DFT results

FeNi5 (space group Cmmm), (010) surface, 5.2 Å film
functional: HSEsol
remark: doubtful: it includes the strain energy of another functional's geometry
surface energy: 2.32 J/m²

monoclinic Ta₃NbV intermetallic (space group C2/m, No. 12), (010) face, film thickness 9.1 Å
functional: rev-vdW-DF2
remark: doubtful: it includes the strain energy of another functional's geometry
surface energy: 2.59 J/m²

tetragonal Fe₂Al intermetallic (space group I4/mmm, No. 139), (101) face, film thickness 13.6 Å
functional: SevenNet-l3i5 (machine-learned potential)
surface energy: 2.25 J/m²

(111)-oriented cubic Ti₆CSb₂ surface (space group Fm-3m, No. 225), film thickness 4.8 Å
functional: PET-MAD-S 1.6 (machine-learned potential)
surface energy: 1.41 J/m²

rhombohedral Ni₂AuSn₄ intermetallic (space group R-3m, No. 166), (10-11) face, film thickness 3.6 Å
functional: DFT (PBEsol)
surface energy: 0.87 J/m²

Sr2PtAl (space group R3m), (11-20) surface, 4.3 Å film
functional: optB88-vdW
remark: doubtful: it includes the strain energy of another functional's geometry
surface energy: 0.62 J/m²

ScSbSe (space group P4/nmm), (110) surface, 13.4 Å film
functional: SCAN+rVV10
remark: doubtful: it includes the strain energy of another functional's geometry
surface energy: 0.63 J/m²

orthorhombic Hf₃Ti₂In intermetallic (space group Cmmm, No. 65), (010) face, film thickness 6.6 Å
functional: DFT-LDA
remark: doubtful: it includes the strain energy of another functional's geometry
surface energy: 2.42 J/m²

cubic KBaHgSb (potassium barium mercury antimonide) (space group F-43m, No. 216), (110) face, film thickness 11.6 Å
functional: r²SCAN+rVV10
surface energy: 0.48 J/m²

Cs2HgSnTe4 (space group I-42m), (100) surface, 9.0 Å film
functional: SG4
remark: doubtful: it includes the strain energy of another functional's geometry
surface energy: 0.14 J/m²

tetragonal MgCd₂Hg₂S₅ (magnesium cadmium mercury sulfide) (space group I-4m2, No. 119), (100) face, film thickness 6.2 Å
functional: r²SCAN+D4
surface energy: 0.53 J/m²

orthorhombic Cd₂HgTe₃ (cadmium mercury telluride) (space group Imm2, No. 44), (100) face, film thickness 9.2 Å
functional: Stillinger-Weber (force field)
surface energy: 0.53 J/m²

tetragonal Nb₆VPd intermetallic (space group I4/mmm, No. 139), (100) face, film thickness 6.9 Å
functional: DFT (PBEsol)
surface energy: 2.38 J/m²

tetragonal CdSn₄Se₅ (cadmium tin selenide) (space group I4/m, No. 87), (100) face, film thickness 18.6 Å
functional: r2SCAN meta-GGA
surface energy: 0.24 J/m²

U2Ru2Sn (space group P4/mbm), (100) surface, 11.2 Å film
functional: MACE-MPA-0 (machine-learned potential)
surface energy: 1.55 J/m²

CdZnSSe (space group Pmn21), (100) surface, 8.1 Å film
functional: HSE06 hybrid DFT
surface energy: 0.33 J/m²